Computed values

We ran r2SCAN+rVV10 on rescaled rev-vdW-DF2 geometries on inward diffusion of O at the Al-terminated Al3Ta(110) surface (the most weakly bound atom of an adsorbed layer of 4.3 O atoms/nm² (3 per cell), with the others left on the surface, from its most stable site up to 2.15 Å deep to that 2.15 to 5 Å deep) (remark: not checked against measurements; not the effective barrier, as the route passes a lower minimum that would trap the atom) and found that its saddle-point energy relative to the initial site, ZPE not included is 1.06 eV.

We ran rev-vdW-DF2 on inward hopping of O at the Si termination of tetragonal WSi2(112) (1.2 O atoms/nm², from its most stable site up to 2.15 Å deep to that 2.15 to 4.3 Å deep) (remark: not checked against measurements; a host atom moved far off its site; not the effective barrier, as the route passes a lower minimum that would trap the atom) and found that its saddle-point energy relative to the initial site, ZPE not included is 1.21 eV.

When outward diffusion of F at the Co/Si-terminated CoSi2(110) surface (the most weakly bound atom of an adsorbed layer of 9.9 F atoms/nm² (8 per cell), with the others left on the surface, from its most stable site up to 2.15 Å deep to that on the surface) is calculated with r2SCAN+rVV10 on rescaled rev-vdW-DF2 geometries (remark: not checked against measurements; the shallow and deep sites lie at nearly one depth; the layer reconstructs the surface, and other reconstructions may be lower; the saddle leads to a state with another adatom moved; not the effective barrier, as the route passes a lower minimum that would trap the atom), the saddle-point energy relative to the initial site, ZPE not included is 0.19 eV.

When O migration toward the Ni/Si-terminated (010) face of NiSi from just beneath it (axes b < a < c, the most weakly bound atom of an adsorbed layer of 5.2 O atoms/nm² (3 per cell), with the others left on the surface, from its most stable site 2.15 to 4.3 Å deep to that up to 2.15 Å deep) is calculated with rev-vdW-DF2 (remark: not checked against measurements; metastable, as a structure with a displaced host atom lies lower; a whole plane shifted sideways, so it may depend on the slab's size; the saddle leads to a state with a displaced host atom; not the effective barrier, as the route passes a lower minimum that would trap the atom), the saddle-point energy relative to the initial site, ZPE not included is 0.51 eV.

We ran rev-vdW-DF2 on inward diffusion of P at the Si-terminated PtSi(011) surface (axes b < a < c, 1.3 P atoms/nm², from its most stable site up to 2.37 Å deep to that 2.37 to 4.73 Å deep) (remark: not checked against measurements; metastable, as a structure with a displaced host atom lies over 1 eV lower; the saddle leads to a state with a displaced host atom; not the effective barrier, as the route passes a lower minimum that would trap the atom) and found that its saddle-point energy relative to the initial site, ZPE not included is 1.84 eV.

When outward diffusion of B at the Si-terminated hexagonal MoSi2(10-11) surface (1.4 B atoms/nm², from its most stable site up to 2.15 Å deep to that on the surface) is calculated with RPBE on rescaled rev-vdW-DF2 geometries (remark: not checked against measurements; not the effective barrier, as the route passes a lower minimum that would trap the atom), the saddle-point energy relative to the initial site, ZPE not included is 0.75 eV.

We ran BEEF-vdW on rescaled rev-vdW-DF2 geometries on outward transport of nitrogen atoms at the NiSi2 (111) facet terminated by silicon (the most weakly bound atom of an adsorbed layer of 5.9 N atoms/nm² (3 per cell), with the others left on the surface, from its most stable site 2.58 to 5.16 Å deep to that up to 2.58 Å deep) (remark: not checked against measurements; the layer reconstructs the surface, and other reconstructions may be lower; a whole plane shifted sideways, so it may depend on the slab's size; not the effective barrier, as the route passes a lower minimum that would trap the atom) and found that its saddle-point energy relative to the initial site, ZPE not included is 0.39 eV.

When near-surface O diffusion into the Sc-terminated ScSi(010) slab (axes c < a < b, the most weakly bound atom of an adsorbed layer of 10.3 O atoms/nm² (6 per cell), with the others left on the surface, from its most stable site up to 2.15 Å deep to that 2.15 to 4.3 Å deep) is calculated with BEEF-vdW on rescaled rev-vdW-DF2 geometries (remark: not checked against measurements; a whole plane shifted sideways, so it may depend on the slab's size; metastable, as a structure with another adatom moved lies lower; the saddle leads to a state with a displaced host atom; not the effective barrier, as the route passes a lower minimum that would trap the atom), the saddle-point energy relative to the initial site, ZPE not included is 0.80 eV.

When outward transport of chlorine atoms at the NbSi2 (10-12) facet terminated by silicon (1.0 Cl atoms/nm², from its most stable site 2.15 to 4.3 Å deep to that up to 2.15 Å deep) is calculated with r2SCAN+rVV10 on rescaled rev-vdW-DF2 geometries (remark: not checked against measurements; metastable, as a structure with a displaced host atom lies over 1 eV lower; the saddle leads to a state with a displaced host atom; not the effective barrier, as the route passes a lower minimum that would trap the atom), the saddle-point energy relative to the initial site, ZPE not included is 0.42 eV.

We ran r2SCAN+rVV10 on rescaled rev-vdW-DF2 geometries on inward diffusion of F at the Si/Ti-terminated C54-TiSi2(131) surface (axes a < b < c, the most weakly bound atom of an adsorbed layer of 9.5 F atoms/nm² (7 per cell), with the others left on the surface, from its most stable site up to 2.15 Å deep to that 2.15 to 4.3 Å deep) (remark: not checked against measurements; metastable, as a structure with a displaced host atom lies over 1 eV lower; the saddle leads to a state with a displaced host atom; not the effective barrier, as the route passes a lower minimum that would trap the atom) and found that its saddle-point energy relative to the initial site, ZPE not included is 1.03 eV.

We ran RPBE on rescaled rev-vdW-DF2 geometries on outward diffusion of O at the Rh(111) surface (the most weakly bound atom of an adsorbed layer of 5.3 O atoms/nm² (3 per cell), with the others left on the surface, from its most stable site 2.15 to 4.3 Å deep to that up to 2.15 Å deep) (remark: not checked against measurements; not the effective barrier, as the route passes a lower minimum that would trap the atom) and found that its saddle-point energy relative to the initial site, ZPE not included is 1.45 eV.

We ran RPBE on rescaled rev-vdW-DF2 geometries on oxygen outdiffusion at the platinum (111) surface (the most weakly bound atom of an adsorbed layer of 14.8 O atoms/nm² (7 per cell), with the others left on the surface, from its most stable site up to 2.15 Å deep to that on the surface) (remark: not checked against measurements; a host atom moved far off its site; metastable, as a structure with a displaced host atom lies lower; the saddle leads to a state with a displaced host atom; not the effective barrier, as the route passes a lower minimum that would trap the atom) and found that its saddle-point energy relative to the initial site, ZPE not included is 1.11 eV.

When outward transport of nitrogen atoms at the Al3Ti (110) facet terminated by aluminum (the most weakly bound atom of an adsorbed layer of 10.0 N atoms/nm² (7 per cell), with the others left on the surface, from its most stable site up to 2.15 Å deep to that on the surface) is calculated with BEEF-vdW on rescaled rev-vdW-DF2 geometries (remark: not checked against measurements; the layer reconstructs the surface, and other reconstructions may be lower; a whole plane shifted sideways, so it may depend on the slab's size; metastable, as a structure with a displaced host atom lies lower; the highest saddle may be that of a move along the surface; the saddle leads to a state with a displaced host atom; not the effective barrier, as the route passes a lower minimum that would trap the atom), the saddle-point energy relative to the initial site, ZPE not included is 1.04 eV.

When migration of atomic hydrogen out toward the stepped (10-15) face of ruthenium (1.0 H atoms/nm², from its most stable site 2.15 to 4.3 Å deep to that up to 2.15 Å deep) is calculated with RPBE on rescaled rev-vdW-DF2 geometries (remark: not checked against measurements; not the effective barrier, as the route passes a lower minimum that would trap the atom), the saddle-point energy relative to the initial site, ZPE not included is 0.52 eV.

When phosphorus ingress at the Si/Ti-terminated (210) face of TiSi (axes b < c < a, 1.0 P atoms/nm², from its most stable site up to 2.15 Å deep to that 2.15 to 4.3 Å deep) is calculated with BEEF-vdW on rescaled rev-vdW-DF2 geometries (remark: not checked against measurements; metastable, as a structure with a displaced host atom lies over 1 eV lower; the saddle leads to a state with a displaced host atom; not the effective barrier, as the route passes a lower minimum that would trap the atom), the saddle-point energy relative to the initial site, ZPE not included is 1.23 eV.

We ran rev-vdW-DF2 on outward diffusion of F at the Ru/Si-terminated CsCl-type RuSi(110) surface (the most weakly bound atom of an adsorbed layer of 9.6 F atoms/nm² (7 per cell), with the others left on the surface, from its most stable site 2.15 to 4.3 Å deep to that up to 2.15 Å deep) (remark: not checked against measurements; the saddle leads to a state with a displaced host atom; not the effective barrier, as the route passes a lower minimum that would trap the atom) and found that its saddle-point energy relative to the initial site, ZPE not included is 0.31 eV.

We ran r2SCAN+rVV10 on rescaled rev-vdW-DF2 geometries on fluorine outdiffusion at the molybdenum (100) surface (the most weakly bound atom of an adsorbed layer of 10.1 F atoms/nm² (8 per cell), with the others left on the surface, from its most stable site 2.15 to 4.3 Å deep to that up to 2.15 Å deep) (remark: not checked against measurements; not the effective barrier, as the route passes a lower minimum that would trap the atom) and found that its saddle-point energy relative to the initial site, ZPE not included is 0.06 eV.

When nitrogen ingress at the Al/Ru-terminated (110) face of RuAl (the most weakly bound atom of an adsorbed layer of 5.3 N atoms/nm² (4 per cell), with the others left on the surface, from its most stable site up to 2.15 Å deep to that 2.15 to 4.3 Å deep) is calculated with RPBE on rescaled rev-vdW-DF2 geometries (remark: not checked against measurements; not the effective barrier, as the route passes a lower minimum that would trap the atom), the saddle-point energy relative to the initial site, ZPE not included is 1.80 eV.